At the HSE06 level, the F-F pair (F_O–F_i) in ZnGaInO4 (P2/m) (chemically ordered cations, lowest-energy relaxed structure in each charge state) (remark: the supercell may bias an open shell's anisotropy; its two charges lie on unlike sites or axes; not checked against measurements) shows a Fermi level above EV at which the stable charge state changes between +1 and 0, for a hydrostatic volume change of -1.5% of 0.476 eV, a Fermi level above EV at which the stable charge state changes between +1 and 0, for a hydrostatic volume change of +1.5% of 0.551 eV, a (+1/0) charge transition level above the VBM at -2% biaxial strain in the (001) plane of 0.640 eV, a (+1/0) charge transition level above the VBM at +2% biaxial strain in the (001) plane of 0.392 eV, a (+1/0) charge transition level above the VBM at -1% strain under uniaxial stress along [100] of 0.531 eV and a (+1/0) charge transition level above the VBM at +1% strain under uniaxial stress along [100] of 0.498 eV. According to HSE06, substitutional Fe in diamond cubic Si (Fd-3m) (most favourable atomic arrangement for each defect charge) (remark: the spin is unsure) has a Fermi level above EV at which the stable charge state changes between 0 and -1, for a hydrostatic volume change of -1.5% of 0.412 eV, a Fermi level above EV at which the stable charge state changes between 0 and -1, for a hydrostatic volume change of +1.5% of 0.396 eV, an Ev-referenced 0/-1 charge-state transition energy at -2% biaxial strain in the (001) plane, most favourable orientation of 0.440 eV, an Ev-referenced 0/-1 charge-state transition energy at +2% biaxial strain in the (001) plane, most favourable orientation of 0.364 eV, a thermodynamic transition level (0/-1) relative to the valence band maximum, uniaxial stress along [110] giving -1% strain, energetically preferred orientation of 0.406 eV and a thermodynamic transition level (0/-1) relative to the valence band maximum, uniaxial stress along [110] giving +1% strain, energetically preferred orientation of 0.384 eV. According to HSE06, interstitial Pt in wurtzite GaN (P63mc) (in its lowest form at each charge) (remark: not checked against measurements) has a Fermi level above EV at which the stable charge state changes between +2 and +1, for a hydrostatic volume change of -1.5% of 0.756 eV, a Fermi level above EV at which the stable charge state changes between +2 and +1, for a hydrostatic volume change of +1.5% of 0.762 eV, a (+2/+1) charge transition level above the VBM at -2% biaxial strain in the (001) plane of 0.788 eV, a (+2/+1) charge transition level above the VBM at +2% biaxial strain in the (001) plane of 0.586 eV, a thermodynamic transition level (+2/+1) relative to the valence band maximum, uniaxial stress along [100] giving -1% strain, energetically preferred orientation of 0.700 eV and a thermodynamic transition level (+2/+1) relative to the valence band maximum, uniaxial stress along [100] giving +1% strain, energetically preferred orientation of 0.692 eV. At the HSE06 level, Si on B's site next to interstitial H in BN (F-43m) (in its lowest form at each charge) (remark: the pair may not be bound; not checked against measurements) shows a Fermi level above EV at which the stable charge state changes between +2 and 0, for a hydrostatic volume change of -1.5% of 2.413 eV, a Fermi level above EV at which the stable charge state changes between +2 and 0, for a hydrostatic volume change of +1.5% of 2.486 eV, an Ev-referenced +2/0 charge-state transition energy at -2% biaxial strain in the (001) plane, most favourable orientation of 2.309 eV, an Ev-referenced +2/0 charge-state transition energy at +2% biaxial strain in the (001) plane, most favourable orientation of 2.376 eV, a thermodynamic transition level (+2/0) relative to the valence band maximum, uniaxial stress along [110] giving -1% strain, energetically preferred orientation of 2.395 eV and a thermodynamic transition level (+2/0) relative to the valence band maximum, uniaxial stress along [110] giving +1% strain, energetically preferred orientation of 2.452 eV. According to HSE06, the F-H pair (F_i–H_i) in m-ZrO2 (most favourable atomic arrangement for each defect charge) (remark: the supercell may bias an open shell's anisotropy; not checked against measurements) has a Fermi level above EV at which the stable charge state changes between +1 and 0, for a hydrostatic volume change of -1.5% of 1.028 eV, a Fermi level above EV at which the stable charge state changes between +1 and 0, for a hydrostatic volume change of +1.5% of 0.944 eV, a (+1/0) charge transition level above the VBM at -2% biaxial strain in the (001) plane of 0.899 eV, a (+1/0) charge transition level above the VBM at +2% biaxial strain in the (001) plane of 1.067 eV, a (+1/0) charge transition level above the VBM at -1% strain under uniaxial stress along [100] of 0.987 eV and a (+1/0) charge transition level above the VBM at +1% strain under uniaxial stress along [100] of 0.955 eV. According to HSE06, Si-site vanadium in β-Si3N4 (most favourable atomic arrangement for each defect charge) (remark: the supercell may bias an open shell's anisotropy; not checked against measurements) has a Fermi level above EV at which the stable charge state changes between +1 and 0, for a hydrostatic volume change of -1.5% of 1.194 eV, a Fermi level above EV at which the stable charge state changes between +1 and 0, for a hydrostatic volume change of +1.5% of 1.099 eV, a (+1/0) charge transition level above the VBM at -2% biaxial strain in the (001) plane of 1.202 eV, a (+1/0) charge transition level above the VBM at +2% biaxial strain in the (001) plane of 1.080 eV, a thermodynamic transition level (+1/0) relative to the valence band maximum, uniaxial stress along [100] giving -1% strain, energetically preferred orientation of 1.148 eV and a thermodynamic transition level (+1/0) relative to the valence band maximum, uniaxial stress along [100] giving +1% strain, energetically preferred orientation of 1.136 eV. At the HSE06 level, B on Si's site next to B on Si's site in α-quartz SiO2 (P3221) (in its lowest form at each charge) (remark: the pair may not be bound; the supercell may bias an open shell's anisotropy; not checked against measurements) shows a Fermi level above EV at which the stable charge state changes between -1 and -2, for a hydrostatic volume change of -1.5% of 3.923 eV, a Fermi level above EV at which the stable charge state changes between -1 and -2, for a hydrostatic volume change of +1.5% of 3.931 eV, a (-1/-2) charge transition level above the VBM at -2% biaxial strain in the (001) plane of 3.920 eV, a (-1/-2) charge transition level above the VBM at +2% biaxial strain in the (001) plane of 3.918 eV, a thermodynamic transition level (-1/-2) relative to the valence band maximum, uniaxial stress along [100] giving -1% strain, energetically preferred orientation of 3.919 eV and a thermodynamic transition level (-1/-2) relative to the valence band maximum, uniaxial stress along [100] giving +1% strain, energetically preferred orientation of 3.920 eV. According to HSE06, Ga-site Li in monoclinic Ga2O3 (most favourable atomic arrangement for each defect charge) (remark: the supercell may bias an open shell's anisotropy; not checked against measurements) has a Fermi level above EV at which the stable charge state changes between 0 and -1, for a hydrostatic volume change of -1.5% of 1.334 eV, a Fermi level above EV at which the stable charge state changes between 0 and -1, for a hydrostatic volume change of +1.5% of 1.373 eV, a (0/-1) charge transition level above the VBM at -2% biaxial strain in the (001) plane of 1.271 eV, a (0/-1) charge transition level above the VBM at +2% biaxial strain in the (001) plane of 1.371 eV, a (0/-1) charge transition level above the VBM at -1% strain under uniaxial stress along [100] of 1.321 eV and a (0/-1) charge transition level above the VBM at +1% strain under uniaxial stress along [100] of 1.387 eV. According to HSE06, Y-site Al in cubic Y2O3 (most favourable atomic arrangement for each defect charge) (remark: the supercell may bias an open shell's anisotropy; unreliable, as a carrier is only weakly bound; not checked against measurements) has a Fermi level above EV at which the stable charge state changes between 0 and -1, for a hydrostatic volume change of -1.5% of 5.380 eV, a Fermi level above EV at which the stable charge state changes between 0 and -1, for a hydrostatic volume change of +1.5% of 5.288 eV, an Ev-referenced 0/-1 charge-state transition energy at -2% biaxial strain in the (001) plane, most favourable orientation of 5.380 eV, an Ev-referenced 0/-1 charge-state transition energy at +2% biaxial strain in the (001) plane, most favourable orientation of 5.248 eV, a thermodynamic transition level (0/-1) relative to the valence band maximum, uniaxial stress along [110] giving -1% strain, energetically preferred orientation of 5.335 eV and a thermodynamic transition level (0/-1) relative to the valence band maximum, uniaxial stress along [110] giving +1% strain, energetically preferred orientation of 5.316 eV. At the HSE06 level, C on O's site next to F on O's site in HfO2 (Pca21) (in its lowest form at each charge) (remark: its two charges lie on unlike sites or axes; not checked against measurements) shows a Fermi level above EV at which the stable charge state changes between +1 and -1, for a hydrostatic volume change of -1.5% of 2.928 eV, a Fermi level above EV at which the stable charge state changes between +1 and -1, for a hydrostatic volume change of +1.5% of 2.926 eV, a (+1/-1) charge transition level above the VBM at -2% biaxial strain in the (001) plane of 2.937 eV, a (+1/-1) charge transition level above the VBM at +2% biaxial strain in the (001) plane of 2.939 eV, a (+1/-1) charge transition level above the VBM at -1% strain under uniaxial stress along [100] of 2.936 eV and a (+1/-1) charge transition level above the VBM at +1% strain under uniaxial stress along [100] of 2.915 eV. At the HSE06 level, a vacancy of C next to interstitial H in 3C-SiC (F-43m) (in its lowest form at each charge) (remark: not checked against measurements) shows a Fermi level above EV at which the stable charge state changes between +1 and 0, for a hydrostatic volume change of -1.5% of 2.081 eV, a Fermi level above EV at which the stable charge state changes between +1 and 0, for a hydrostatic volume change of +1.5% of 2.064 eV, a thermodynamic transition level (+1/0) relative to the valence band maximum, uniaxial stress along [110] giving -1% strain, energetically preferred orientation of 1.974 eV and a thermodynamic transition level (+1/0) relative to the valence band maximum, uniaxial stress along [110] giving +1% strain, energetically preferred orientation of 2.037 eV. At the HSE06 level, the vacancy-H pair (V_O–H_i) in hexagonal La2O3 (most favourable atomic arrangement for each defect charge) (remark: the spin is unsure; the supercell may bias an open shell's anisotropy; not checked against measurements) shows a Fermi level above EV at which the stable charge state changes between -2 and -3, for a hydrostatic volume change of -1.5% of 5.050 eV, a Fermi level above EV at which the stable charge state changes between -2 and -3, for a hydrostatic volume change of +1.5% of 4.921 eV, a (-2/-3) charge transition level above the VBM at -2% biaxial strain in the (001) plane of 5.066 eV, a (-2/-3) charge transition level above the VBM at +2% biaxial strain in the (001) plane of 4.805 eV, a (-2/-3) charge transition level above the VBM at -1% strain under uniaxial stress along [100] of 4.960 eV and a (-2/-3) charge transition level above the VBM at +1% strain under uniaxial stress along [100] of 4.960 eV.